| Compound | Method | Remark | Bond dissociation energy at 0 K [eV] |
|---|---|---|---|
| the gas-phase dissociation RhCp(PF3) → Rh(PF3) + Cp | r2SCAN-D4//ωB97X-D3(BJ) | not checked against measurements; a ground state's spin is unsure | 2.96 |
| gas-phase dissociation MoO2Cl(NMe2) → MoO2(NMe2) + Cl | r2SCAN-D4//ωB97X-D3(BJ) | not checked against measurements | 4.48 |
| removal of one hydrogen atom from an isolated SeHI molecule to leave SeI | ωB97M-V//ωB97X-D3(BJ) | not checked against measurements | 2.93 |
| removal of one fluorine atom from an isolated RuF2(CO)4 molecule to leave RuF(CO)4 | ωB97M-V//ωB97X-D3(BJ) | not checked against measurements | 3.99 |